crystal	system	theory	remark	thermochemical onset at 0 K [eV]
gas-phase dissociative electron attachment e⁻ + AlH2Me → AlHMe⁻ + H	-	CCSD(T)//ωB97X-D3(BJ)	not checked against measurements	2.62
the gas-phase dissociative ionization e⁻ + Ni(CO)(CNMe) → Ni(CO) + CNMe⁺ + 2 e⁻	CNMe: methyl isocyanide	ωB97M-V//ωB97X-D3(BJ)	not checked against measurements	13.33
gas-phase dissociative ionization e⁻ + AlMe(AsH3) → AlMe + AsH3⁺ + 2 e⁻	-	r2SCAN-D4//ωB97X-D3(BJ)	not checked against measurements	9.82
gas-phase dissociative electron attachment e⁻ + TiCl2(NMe2) → TiCl2 + NMe2⁻	-	CCSD(T)//ωB97X-D3(BJ)	not checked against measurements	3.20